First-principles data

compound, case, functional, remark, relative energy with respect to the ferroelectric Pca2_1 film [meV per formula unit]
m-phase ZrO2 (P21/c) with a germanium content of 6.25% of all cations, "lattice-matched to the polar phase's (001) plane under -1% biaxial strain, own minimum-energy orientation, cation disorder from a single Zr30Ge2O64 SQS", DFT (PBEsol), not checked against measurements, -37.1
Ti-alloyed polar Pca2₁ Hf0.5Zr0.5O2 with Ti on 6.25% of cation sites, "lattice-matched to the polar phase's (111) plane under +1% biaxial strain, own minimum-energy orientation, cation disorder from a single Hf15Zr15Ti2O64 SQS", r2SCAN+rVV10, not checked against measurements, 0.0
"Hf0.5Zr0.5O2 in the tetragonal P42/nmc structure with Ca replacing 3.12% of the cations, charge-balanced by vacancies on 1.56% of the O sites", "lattice-matched to the polar phase's (001) plane under -2% biaxial strain, own minimum-energy orientation, cation disorder from a single Zr16Hf15CaO63 SQS", HSE06 on r2SCAN+rVV10 geometries, the same calculation in r2SCAN+rVV10 missed its lab check, 27.5
"HfO2 in the centrosymmetric, antipolar orthorhombic Pbca structure", "polar-phase (111) in-plane lattice, ε∥ = +1%, this phase in its lowest-energy epitaxial orientation", r2SCAN meta-GGA, not checked against measurements, -10.3